DFT results

Ba2CaSb2 (P21/c, no. 14)
functional: r2SCAN+rVV10
calculated minimum direct energy gap: 1.63 eV
calculated SOC-corrected band gap: 1.55 eV

MgAl2Se2S2 (R-3m)
functional: HSE06+D3
calculated minimum direct energy gap: 3.51 eV
calculated SOC-corrected band gap: 3.23 eV
crystal density: 3.32 g/cc
energy above the lowest-energy combination of other phases: 26 meV per atom

Fe2(CH4N2S)2(NO)4(S2O3) (P-1, no. 2)
functional: HSE06
calculated minimum direct energy gap: 3.33 eV

K2B4O5(OH)4·H2O (P-1, no. 2)
functional: HSE06
calculated minimum direct energy gap: 7.15 eV

Mg3SeTe2 (Cc, no. 9)
functional: HSE06
calculated minimum direct energy gap: 3.20 eV
calculated SOC-corrected band gap: 2.98 eV

B2MnO4 (Pbcn, no. 60)
functional: r2SCAN+U
calculated minimum direct energy gap: 4.22 eV

Mg3Se4Zn (I-42m, no. 121)
functional: HSE06
calculated minimum direct energy gap: 3.29 eV
calculated SOC-corrected band gap: 3.15 eV

Y2Ge2O7 (P43212)
functional: HSE06
calculated minimum direct energy gap: 5.83 eV

Br5NORb2Ru (Pnma, no. 62)
functional: HSE06
calculated minimum direct energy gap: 3.10 eV

Mg2Cd3Se5 (I-4m2)
functional: HSE06
calculated minimum direct energy gap: 2.25 eV

Na4S8Sn3 (C2/c, no. 15)
functional: HSE06
calculated minimum direct energy gap: 2.80 eV
calculated SOC-corrected band gap: 2.69 eV

SrAlSiN3 (P21)
functional: HSE06
calculated minimum direct energy gap: 4.76 eV
calculated SOC-corrected band gap: 4.60 eV